DFT results

Within r2SCAN, Sn_{i} migration in monoclinic zirconium dioxide (path: the lowest for long-range travel along one line, charge 0) (remark: a rival form or path lies close; not checked against measurements) is found to have a lowest principal value of the saddle's elastic dipole less the ground state's orientation average (positive if it expands the crystal) of 3.7 eV, a middle principal value of the saddle's elastic dipole less the ground state's orientation average (positive if it expands the crystal) of 11.5 eV and a highest principal value of the saddle's elastic dipole less the ground state's orientation average (positive if it expands the crystal) of 21.3 eV.
Within RPBE, F interstitial at the asymmetric Σ75 (3 -4 0)/(2 -11 10) grain boundary in bcc Mo (52.2°) (site ranked 41 of 129 from the most stable by a learned potential, 0.67 solute atoms per nm²) (remark: not checked against measurements; it moved off that site as it relaxed) is found to have a segregation energy from its most stable site in bulk Mo (negative if bound) of -2.15 eV.